The initial uptake of MoCl5 after the inhibitor ethanol (100 Pa; a layer with a one-molecule gap in each cell wherever it stays) on bare Mo(110) versus AlN(0001), with NH2 on three in four of the top Al atoms and NH3 on the rest (precursor at 10 Pa) was studied in transition-state theory on optB88-vdW//r2SCAN+rVV10 (no better than guessing on published processes) (remark: r2SCAN+rVV10 missed its lab check on sticking probabilities; first steps on ideal surfaces, not a film's selectivity; this approach missed its lab check on selectivity; uptake on AlN may be too low; uptake on Mo(110) is rough), where its log10 of the uptake rate on Mo(110) over that on AlN (250 °C) equals 2.9, its log10 of the uptake rate on Mo(110) over that on AlN (400 °C) equals 3.4 and its log10 of the uptake rate on Mo(110) over that on AlN (550 °C) equals 3.6.